r2SCAN+rVV10 gives Sr4PI5 (C2/m) a minimum strontium–phosphorus bond distance d_min of 3.02 angstrom and a minimum strontium–iodine bond distance d_min of 3.24 angstrom.
DFT-r2SCAN gives Y3Mg3Pd2Pt (P-62m) a minimum magnesium–platinum bond distance d_min of 2.73 angstrom, a minimum magnesium–palladium bond distance d_min of 2.85 angstrom and a minimum yttrium–platinum bond distance d_min of 3.01 angstrom.
r2SCAN+rVV10 gives TlEuPS4 (Pnma) a minimum phosphorus–sulfur bond distance d_min of 2.04 angstrom, a minimum europium–sulfur bond distance d_min of 2.94 angstrom and a minimum thallium–sulfur bond distance d_min of 3.23 angstrom.
DFT-r2SCAN gives TbNb6Sn6 (P6/mmm) a shortest Nb–Nb distance of 2.89 angstrom, a minimum niobium–tin bond distance d_min of 2.92 angstrom and a minimum terbium–tin bond distance d_min of 3.13 angstrom.
DFT-r2SCAN predicts that ScIrZn2 (I4/mmm) has a minimum scandium–iridium bond distance d_min of 2.77 angstrom and a shortest Zn–Zn distance of 2.77 angstrom.
r2SCAN+U gives Cu3ZnCo4O12 (Im-3) a minimum copper–oxygen bond distance d_min of 1.84 angstrom, a minimum cobalt–oxygen bond distance d_min of 1.88 angstrom and a minimum zinc–oxygen bond distance d_min of 2.47 angstrom.
DFT-r2SCAN gives CaPbIn2O6 (R3) a minimum indium–oxygen bond distance d_min of 2.12 angstrom, a minimum lead–oxygen bond distance d_min of 2.17 angstrom and a minimum calcium–oxygen bond distance d_min of 2.28 angstrom.
r2SCAN+U+rVV10 gives Fr2NaCrCl6 (Fm-3m) a minimum chromium–chlorine bond distance d_min of 2.37 angstrom, a minimum sodium–chlorine bond distance d_min of 2.78 angstrom and a minimum francium–chlorine bond distance d_min of 3.65 angstrom.